{"formula": "ordered Mg₀.₂Zn₀.₈S₀.₂Se₀.₈", "sg": "I-4m2", "case": "lattice fixed to that of CdZn₄SSe₄", "xc": "DFT (PBEsol)", "calculated bandgap [eV]": 1.50}
{"formula": "CoAu₃C₆N₆", "sg": "P-31m", "xc": "hybrid DFT (HSE06)", "calculated bandgap [eV]": 4.32}
{"formula": "LaTa₂Fe₃", "sg": "P4/mmm", "case": "ferromagnetic (110) sheets with alternating magnetization", "xc": "DFT (r2SCAN)", "calculated bandgap [eV]": 0.00}
{"formula": "Na₅PO₄Te", "sg": "P4/nmm", "xc": "HSEsol+SOC", "calculated bandgap [eV]": 3.47}
{"formula": "orthorhombic bismuth(III) selenide", "sg": "Pnma", "case": "+1.5% [010] uniaxial strain", "xc": "WC", "calculated bandgap [eV]": 0.92, "expt.": "unstrained Bi2Se3 (tetradymite type, R-3m): band gap 0.28 eV"}
{"formula": "SrN₆", "sg": "P2₁/m", "case": "+1.5% [100] uniaxial strain", "xc": "DFT (r2SCAN)", "calculated bandgap [eV]": 4.30}
{"formula": "Ta₃MoN₂", "sg": "P3m1", "case": "(0001) biaxial strain, ε = +1.5%", "xc": "DFT (PBEsol)", "calculated bandgap [eV]": 0.00}
{"formula": "ordered Mg₀.₂Cd₀.₈O", "sg": "I4/m", "case": "+2% [100] uniaxial strain", "xc": "hybrid DFT (HSE06)", "calculated bandgap [eV]": 1.20}
{"formula": "C18H12Br4", "sg": "P-1", "case": "at 4 GPa", "xc": "DSH", "remark": "doubtful: the k-mesh, or the interpolation on it, may be too coarse", "calculated bandgap [eV]": 2.12}
{"formula": "BaCu₂Si", "sg": "Pmmn", "xc": "hybrid DFT (HSE06)", "calculated bandgap [eV]": 0.00}
{"formula": "β-PbO", "sg": "Pbcm", "case": "+1% uniaxial strain along [010]", "xc": "DD-RSH-CAM", "calculated bandgap [eV]": 3.28, "expt.": "unstrained PbO (massicot, Pbcm): band gap 2.8 eV"}
{"formula": "Sr2CuN2O8", "sg": "C2/m", "xc": "hybrid DFT (HSE06)", "remark": "doubtful: two programs disagree under PBEsol", "calculated bandgap [eV]": 3.21}
{"formula": "Ag4In3Sn3", "sg": "P2/c", "case": "on the lattice of Ni4In3Sn3", "xc": "HISS", "calculated bandgap [eV]": 0.00}
{"formula": "Y₂Mn₃CoPb₄", "sg": "P-4m2", "xc": "DFT (r2SCAN)", "remark": "not the ground state", "calculated bandgap [eV]": 0.00}
{"formula": "Cr8Al", "sg": "I4/mmm", "xc": "MGGAC", "calculated bandgap [eV]": 0.00}
{"formula": "C8H6N2O2Se4", "sg": "P-1", "case": "on the lattice of C8H6N2O2S4", "xc": "HSE06+D3(BJ)", "calculated bandgap [eV]": 1.12}
{"formula": "PtGe3Ni2Si3", "sg": "Amm2", "xc": "rSCAN", "calculated bandgap [eV]": 0.00}
{"formula": "ordered Cd₀.₂Mg₀.₈Se₀.₆Te₀.₄", "sg": "Cm", "xc": "DFT (r2SCAN)", "calculated bandgap [eV]": 2.13}
{"formula": "D019 Ti3In", "sg": "P63/mmc", "case": "+0.5% biaxial strain in the (0001) plane", "xc": "DFT-LDA", "calculated bandgap [eV]": 0.00}
{"formula": "W3Mo3Ni2", "sg": "P4mm", "xc": "DFT (PBEsol)", "calculated bandgap [eV]": 0.00}
{"formula": "ordered Ge₀.₂₅Si₀.₇₅O₂", "sg": "P2/m", "xc": "PBE0@PBE", "calculated bandgap [eV]": 6.67}
{"formula": "Sc₃Al₃WO₁₂", "sg": "R3", "xc": "OFR2", "calculated bandgap [eV]": 3.58}
{"formula": "Al₂B₃N₅", "sg": "I-4m2", "xc": "B3LYP", "calculated bandgap [eV]": 4.50}
{"formula": "MgCuZn₂O₄", "sg": "I-42m", "case": "lattice fixed to that of MgCdZn₂O₄", "xc": "TM", "calculated bandgap [eV]": 0.00}